Calculated properties

| Formula | Space group | System | Functional | Remark | Result | experiment |
|---|---|---|---|---|---|---|
| tetragonal CaLaPrZn | I4/mmm | - | MACE-MPA-0 (machine-learned potential) | - | shear modulus (Hill average) 14.66 GPa; Young's modulus (Hill average) 37.54 GPa; highest zone-centre vibration of the computed cell 158.3 cm⁻¹; Poisson's ratio (Hill average) 0.280; longitudinal speed of sound in a polycrystal 3.152 km/s; transverse speed of sound in a polycrystal 1.741 km/s | - |
| tetragonal Be₂SnSiAs₄ | I4̄ | (110)-plane biaxial strain: +0.8% | PET-OMat-S (machine-learned potential) | without LO-TO splitting | highest zone-center phonon frequency 532 cm-1 | - |
| open-framework Si (Si24) | - | +1.6% [010] uniaxial strain | spline MEAM (force field) | - | lowest optical phonon at the zone centre (negative if imaginary) 68.59 cm⁻¹ | - |
| trigonal BaZn₂P₂ | P3̄m1 | lattice parameters set to SrZn₂P₂ values | GGA-PBEsol | - | mean distance to the nearest neighbour 2.550 Å; mean distance from the Ba site to its 6 nearest neighbours 3.065 Å | - |
| orthorhombic Sr₂NiCu | Amm2 | - | HSE | - | lowest optical phonon at the zone centre (negative if imaginary) 84.52 cm⁻¹ | - |
| hexagonal BaIn₂P₂ | P6₃/mmc | - | PET-OMat-S (machine-learned potential) | - | lowest optical phonon at the zone centre (negative if imaginary) 37.21 cm⁻¹; mean lattice thermal conductivity at 300 K 4.910 W/(m K); lattice thermal conductivity across the c axis at 300 K 5.417 W/(m K); lattice thermal conductivity along the c axis at 300 K 3.896 W/(m K); mean lattice thermal conductivity at 300 K with a single isotope of each element 4.931 W/(m K) | - |
| orthorhombic Mg₂CdZn₂Te₅ | Imm2 | - | GGA-PBEsol | - | formation energy -0.5 eV/atom | - |
| monoclinic Mo₂SiGe₃ | C2 | - | r²SCAN | - | density of states within about 0.2 eV of the Fermi level 0.181 states/eV per atom; Drude plasma energy (mean over directions) 1.546 eV; resistivity times mean free path, ρλ (mean over directions) 71.92 10⁻¹⁶ Ω m² | - |
| tetragonal Au₂ZnGeTe₄ | I4̄ | - | r²SCAN | - | lowest optical phonon at the zone centre (negative if imaginary) 18.71 cm⁻¹ | - |
| hexagonal TaMoRu₃Rh₃ | P6̄m2 | - | BLYP | doubtful: it includes the strain energy of another functional's geometry | formation energy -0.2 eV/atom | - |
| monoclinic WF₃ | C2/m | (001)-plane biaxial strain: +0.8% | HISS | - | calculated band gap 1.3 eV | - |
| hexagonal YHBrI | P6₃mc | +2% [0001] uniaxial strain | r2SCAN+D3(BJ) | - | volume 25 Å³/atom | - |
| BAsO4 | F-43m | on the lattice of BNbO4 | HSE06+BSE | - | binding energy of the lowest direct exciton 1.162 eV | - |
| tetragonal SrCaO₂ | I4₁/amd | +3% axial strain along [110] at fixed cross-section | GGA-PBEsol | - | calculated band gap 3.3 eV | - |
| orthorhombic Ga₃AlSb₄ | Amm2 | - | PET-OMat-S (machine-learned potential) | - | volume 30 Å³/atom | - |
| monoclinic Ga₃In₂P₄Sb | Cm | - | HSE | - | calculated band gap 1.4 eV | - |
| Ga3Al3P2Sb4 | P3m1 | - | HSE | - | volume 26 Å³/atom | - |
| monoclinic AgZn₂AlS₃O | Cm | - | GGA-PBEsol | doubtful | static dielectric constant 10 | - |
| orthorhombic TiS₃ | Cmcm | (010)-plane biaxial strain: +1.5% | r2SCAN+D3(BJ) | - | energy relative to the unstrained cell 4.078 meV/atom; mean in-plane stress, positive in tension 2.265 GPa | - |
| tetragonal LiMnSb | P4/nmm | - | r²SCAN | not the ground state; doubtful | lowest optical phonon at the zone centre (negative if imaginary) 71.36 cm⁻¹ | - |
| B1 BaO | - | biaxially strained by +1% in the (001) plane, cell otherwise fixed | GGA-PBEsol | - | energy relative to the unstrained cell 2.103 meV/atom; mean in-plane stress, positive in tension 1.735 GPa | - |
| Ba4BiSbO8 | Cmmm | - | r2SCAN+D3(BJ) | - | volume 18 Å³/atom | - |
| cubic antiperovskite Sr₃SnO | - | - | PET-OMAD-S (machine-learned potential) | - | shear modulus (Hill average) 35.89 GPa; Young's modulus (Hill average) 86.16 GPa; elastic constant C11 89.40 GPa; elastic constant C12 27.18 GPa; elastic constant C44 39.49 GPa; highest zone-centre vibration of the computed cell 243.5 cm⁻¹ | - |
| 2H-SiC | - | +0.8% [11̄00] uniaxial strain | r²SCAN | - | calculated band gap 2.7 eV | unstrained SiC (2H, P63mc): band gap 3.33 eV (indirect) |